First-principles data

amorphous InGaZnO4, O atom (neighbours In at 2.07 Å (which has 5 O), Zn at 2.08 Å (4 O), In at 2.12 Å (5 O); 2.0 Å from the defect) at an O vacancy with one H 3.5 Å away (charge -1; as H on metal; the missing O was bonded to 3 In and 1 Zn; the metals nearest to the vacant site are Zn at 1.5 Å, Zn at 1.7 Å, Zn at 1.8 Å, Zn at 2.4 Å and Zn at 3.2 Å) | LAK ΔSCF on r²SCAN geometries (remark: not checked against measurements; a learned potential made the glass; metals trap two of the electrons, and in HSE06 such forms are almost never as stable as charge +1; includes a lasting rearrangement of the glass; without the cell's charged background, about 0.2 eV higher per unit of positive charge) | O 1s core-level shift (CLS) from the mean O binding energy in the pristine film -1.29 eV
SiO2 on biaxially strained Si0.75Ge0.25(110) (in-plane lattice constant of Si), Si dangling bond (backed by three Si, a centre of the Pb family) near the interface, 0.9 Å into the Si0.75Ge0.25 from interface 1, total charge 0, reaction: Si• + H2S → Si-SH + H | r²SCAN+rVV10 (remark: one path at one site in one model; the bonds that change differ from those named; the released atom ends up bonded, not free; the products have a lower arrangement; not checked against measurements) | reverse activation energy 0.49 eV
Ru2Al3 in I4/mmm, Co diffusion via vacancies, Ru-site substitutional–vacancy pair, vacancy also on the Ru site | PBEsol on r²SCAN geometries (remark: the same calculation in r2SCAN missed its lab check; an upper bound) | diffusion activation energy at constant vacancy concentration 3.09 eV
Ge substituting for Al at the Σ3 (111)[1-10] symmetric tilt grain boundary in NiAl with the CsCl structure, 1 solute atom per 0.57 nm² | r2SCAN (remark: not checked against measurements) | E_seg,min (from a substitutional site in bulk NiAl, negative if bound) -0.32 eV
Ti3AlC(001)/m-HfO2(001)/Ti3AlC(001) stack, C atom (bonded to 5 Ti at 2.01 to 2.13 Å; 2.1 Å from the defect's centre; 2.0 Å into the electrode from the electrode's outer plane) at a Ti vacancy (in the electrode's outer plane) in a stack | r2SCAN (remark: one small model of the interface; atoms move off their sites; the stack's own moments are left out) | C Bader charge (ground state) -2.06 e
amorphous In-Ga-Zn-O (In:Ga:Zn = 2:3:1), O atom (neighbours Ga at 1.82 Å (which has 4 O), Ga at 1.93 Å (5 O), In at 2.19 Å (5 O), Zn at 2.31 Å (5 O); 2.58 Å from the defect) at an O vacancy (charge +2; the missing O was bonded to 2 In, 1 Ga and 1 Zn; nearest metals In at 2.3 Å, Zn at 2.3 Å, In at 2.9 Å, Ga at 2.9 Å and Ga at 3.4 Å), broadening width 1 eV, energies corrected to reproduce the experimental peak in ZnO | LAK with a full core hole on r²SCAN geometries (remark: not checked against measurements; a learned potential made the glass) | O K-edge absorption cross section at the 1st of 2 peaks 0.90 Mb | O K-edge absorption cross section at the 2nd of 2 peaks 0.91 Mb
pristine m-HfO2(-111), ordered monolayer of the phosphonic acid C6H2F5O3P (R-PO(OH)2 → RPO3H* + H*, R = pentafluorophenyl, H* on a surface anion), 3.44 molecules/nm², 3 per cell | BEEF-vdW on rev-vdW-DF2 geometries (remark: this kind of calculation missed its lab check; such changes were mostly too negative) | surface-dipole contribution to the work function change on coating (vacuum-level step, no band bending) 0.10 eV
wurtzite AlN in P63mc, Mg on Al's site next to Sc on Al's site, charge 0, spin 1/2, about Cs symmetry, nucleus: Al with 4 N at 1.89 to 1.90 Å, 2.86 Å from the atom with the most spin | PBEsol on HSE06 geometries | ²⁷Al nuclear quadrupole coupling constant (NQCC) 1.78 MHz | integrated spin magnetization in the atom's Voronoi volume -0.002 electrons
bare GaAs film surface, (110) orientation, reaction MeOH → OMe* + H* (dissociative adsorption), periodic surface cell, 1.35 nm² | transition-state theory on rev-vdW-DF2//r²SCAN+rVV10 (remark: r2SCAN+rVV10 missed its lab check on barriers) | log10(k/s⁻¹) from the adsorbed state at 300 °C 2.0 | log10(k/s⁻¹) from the adsorbed state at 400 °C 3.6
the aqueous cleavage of the Si-N bond of Si(OSi(OH)3)(OH)2-NHSiH3 (a cluster model of nitride with silica on it) by H2PO4⁻, 3 further explicit waters, etchant at 1 mol/L, associative path | ωB97M-V/SMD//B3LYP-D4 (remark: this method missed its lab check; the change with temperature is unreliable; ωB97M-V's Si-N barriers are far below those from measured etch rates) | overall free-energy barrier ΔG‡ (80 °C, largest climb from the reactants or any earlier minimum) 51.6 kJ mol⁻¹ | log10 of the pseudo-first-order Eyring rate constant per bond in s⁻¹ at 80 °C and 1 mol/L etchant 5.2 | overall free-energy barrier ΔG‡ (160 °C, largest climb from the reactants or any earlier minimum) 71.6 kJ mol⁻¹ | log10 of the pseudo-first-order Eyring rate constant per bond in s⁻¹ at 160 °C and 1 mol/L etchant 4.3
bare (-111) surface of monoclinic ZrO2, O atom (bonded to C, and to Zr of the surface) of intact adsorbed EtCOOH, surface concentration Γ = 0.75 nm⁻² | r²SCAN ΔSCF on r²SCAN+rVV10 geometries (remark: its lab check passed, but had no case like this; at best metastable, as a reacted form is lower; a bond of the surface opens) | O 1s binding energy (referenced to the vacuum level of the adsorbate-free surface, calibrated to one measured line) 536.17 eV | ΔE_B(O 1s) relative to the substrate line 1.02 eV | O 1s XPS shift due to initial-state effects, measured from the substrate's own peak -0.01 eV | O 1s final-state shift vs. the substrate line 1.03 eV
fluorine substituting for oxygen in amorphous indium gallium oxide with In:Ga = 1:5, at an O site with original Ga–O bond lengths of 1.84, 1.90 and 1.98 Å | HSE06 (relaxed in HSE06) (remark: a learned potential made the glass; not checked against measurements; one site in one model) | Fermi level, counted upwards from the conduction band minimum, at which the ion takes two electrons and parts into a neutral O vacancy and a distant ion (charge +1) 0.44 eV